Calculations on a native C interstitial (Cᵢ) in 4H-silicon carbide (#186) (4H polytype, charge -1, spin 1/2, about Cs symmetry, nucleus: C with 1 C at 1.43 Å and 2 Si at 1.78 Å, with the most spin) with r2SCAN on HSE06 geometries (remark: in a test radical the isotropic part was over 25% off the all-electron value) yield an isotropic ¹³C hyperfine coupling constant of 102 MHz and a dipolar part of the ¹³C hyperfine interaction, (A∥ − A_iso)/2 of 60.6 MHz.